DFT results

r2SCAN run on Sc2AsSe in #194 finished: electronic DOS in a window of about ±0.2 eV centered on the Fermi energy = 0.492 states/eV per atom
r2SCAN run on VTiC2 in #187 (remark: doubtful: it includes the strain energy of another functional's geometry) finished: enthalpy of formation = -0.65 eV atom⁻¹
HSE03+SOC run on NbHf2N3 in #71 finished: V/N = 11.3 Å³/atom
PBEsol run on Ba4AsBiO in I4mm finished: hole effective mass m_h* harmonically averaged over directions = 0.213 m0, Voigt–Reuss–Hill shear modulus = 18.45 GPa, isotropic Young's modulus in the Voigt–Reuss–Hill (VRH) scheme = 47.33 GPa, C11 = 61.85 GPa, C12 = 27.30 GPa
r2SCAN run on BiAgRb2Cl6 in #225, using the Cs2AgBiCl6 cell parameters finished: conduction-band effective mass = 0.38 m0
r2SCAN run on CdBa2B2O6 in #12, +3% uniaxial deformation along [010], cell otherwise fixed finished: mean nearest-neighbor separation = 1.721 angstrom, min. Ba–1NN distance = 2.762 angstrom, first-shell Ba bond distance (max.) = 2.923 angstrom
PET-OMAD-S (machine-learned potential) run on Ba5Sb4 in #64 finished: enthalpy of formation = -1.05 eV atom⁻¹
TM run on Bi2IrLiO6 in #146 finished: enthalpy of formation = -1.28 eV atom⁻¹
PET-OMat-S (machine-learned potential) run on NbTaVC3 in #44 (remark: without LO-TO splitting) finished: maximum zone-center phonon frequency (no LO-TO splitting) = 678 cm^-1
SevenNet-0 (machine-learned potential) run on Pt2Ti2GeSi in #160, uniaxially strained by -1.5% along [0001] finished: E_strained − E_unstrained = 0.794 meV atom⁻¹, stress along the uniaxial loading direction (positive for tension) = -0.962 GPa
SevenNet-l3i5 (machine-learned potential) run on NiCoPt2 in #12 (remark: without LO-TO splitting) finished: maximum zone-center phonon frequency (no LO-TO splitting) = 265 cm^-1
HSE06 run on Ga2Cs2As2O in #12, shear strain of +6.75% between the [100] and [010] directions finished: min. optical phonon freq. at Γ (imag. as negative) = 45.21 cm^-1